Compound, Space group, Method, Remark, ΔEf [eV/atom]
AlInSe₆W, "P3̄1c, #163", LDA, doubtful: it includes the strain energy of another functional's geometry, -0.34
Mn₂Pb₃Se₃Te₂, "R3̄m, #166", PBEsol, -, -0.27
Cu₄Ni, "I4/mmm, #139", MS0, doubtful: it includes the strain energy of another functional's geometry, 0.03
Zr2AgAuZn4, Amm2, BLYP, doubtful: it includes the strain energy of another functional's geometry, -0.23